DFT results

At the DFT-r2SCAN level, the (0001) surface of Sc2Co3Cu in R-3m shows a surface energy of 1.77 J/m².
At the r2SCAN+rVV10 level, Ba2KO in Cmme, no. 67 (remark: the magnetic order is undecided) shows a magnetic moment of 0.05 μB per atom.
At the DFT-r2SCAN level, Ga2Cu2Er in P4/nmm, no. 129 shows a density of 8.74 g/cm³, an energy above competing phases of 7 meV/atom and a states at Fermi level of 0.44 per eV per atom.
At the DFT-HSE06 level, ScSCl in Pmmn, no. 59 shows a calculated band gap of 3.07 eV.
At the DFT-r2SCAN level, scandium digermanate (Sc2Ge2O7) in P2_1/c, no. 14 shows a volume of 12.4 Å³ per atom.
At the DFT-r2SCAN level, MnFeB2 in Pmc21 shows a density of 6.61 g/cm³, an energy above competing phases of 18 meV/atom, a cohesive energy of 5.44 eV/atom and a states at Fermi level of 0.46 per eV per atom.
At the r2SCAN+rVV10 level, BeZn2O3 in Imm2, no. 44 shows a magnetic moment of 0.00 μB per atom.
At the Boltzmann equation in r2SCAN+U, with I's mass set to 35.5 level, MnSrO2I in Cmcm, no. 63 (temperature: 300, mass of: I, mass: 35.5) (remark: without scattering by spins) shows a lattice thermal conductivity along b at 300 K by the Boltzmann equation in r2SCAN+U, with one element's mass changed of 1.49 W/(m K) and a lattice thermal conductivity along c at 300 K by the Boltzmann equation in r2SCAN+U, with one element's mass changed of 9.30 W/(m K).
At the DFT-r2SCAN level, the (103) surface of CaAl4 in I4/mmm shows a work function of 4.20 eV.
According to DFT-r2SCAN, GePN3 in Cc, no. 9 has a volume of 12.0 Å³ per atom.
At the DFT-r2SCAN level, AlCuOTe in P4/nmm, no. 129 shows a mean ε2 of the transitions between bands from 800 to 2500 nm of 9.1, a mean absorption of a small sphere in water from 700 to 1350 nm of 11.2 μm² per μm³ and a mean absorption of a small sphere in water from 400 to 700 nm of 22.0 μm² per μm³.
According to Meep, on r2SCAN, CuMg2IrO6 in P21/c has a wire-grid extinction ratio at 248 nm of 10.3 dB and a wire-grid transmittance at 248 nm of 63 %.
At the phonons at Γ and the response to a field (r2SCAN+U) level, Mo2Zn3O9 in P2_1/m, no. 11 shows a static permittivity, as AMSET was given it of 8.9 and a polar phonon's effective energy of 46 meV.
At the DFT-HSE06 level, stillwellite-type BaBAsO5 shows a static dielectric constant of 8.8.
At the r2SCAN+U with independent particles and r2SCAN+U's gap, where absorption reaches 1 per μm level, Zn3CoFe8O16 in P-4m2 (remark: 1.00 eV above the gap) shows a photon energy at which absorption reaches 1 per μm of 2.28 eV.
According to r2SCAN+rVV10, a (100) slab of Cd3Se2S in Cmc2_1, no. 36 has an ionization energy of 6.19 eV.
At the DFT-r2SCAN level, Li3KTe2 in C2/m, no. 12 shows a density of 3.14 g/cm³, an energy above competing phases of 56 meV/atom and a cohesive energy of 2.86 eV/atom.
According to DFT-r2SCAN, Nb2Te2S in P2_1/m, no. 11 has a shear modulus of 37 GPa and a Young's modulus of 94 GPa.
According to phonons at Γ and the response to a field (r2SCAN+rVV10), SrBi2Te4 in R-3m has a static permittivity, as AMSET was given it of 36.0 and a polar phonon's effective energy of 15 meV.
At the r2SCAN+rVV10 level, ZrPbO4 in I4_1/a, no. 88 shows a shear modulus of 45 GPa and a Young's modulus of 125 GPa.
According to DFT-r2SCAN, a (11-23) slab of CrHo3O6 in R-3, no. 148 (remark: may be polar) has a surface energy of 1.51 J/m².
At the r2SCAN, for the best-conducting or the mean polarisation level, Y3Se4 in R3m shows a photon energy at which transitions between bands give an ε2 of 1 for the best-conducting or the mean polarisation of 0.85 eV.
According to DFT-r2SCAN, FePd2Pt5 in I4/mmm has a calculated band gap of 0.00 eV.
At the G₀W₀@PBEsol level, AlW2Si3 in P4mm, no. 99 (start: PBEsol) shows a lifetime of electrons at 2 eV by G0W0 from PBEsol of 14.1 fs, an inelastic mean free path of electrons at 2 eV by G0W0 from PBEsol of 8.5 nm, a lifetime of holes at 2 eV by G0W0 from PBEsol of 6.6 fs, an inelastic mean free path of holes at 2 eV by G0W0 from PBEsol of 1.9 nm and an inelastic mean free path of electrons at 5 eV by G0W0 from PBEsol of 1.8 nm.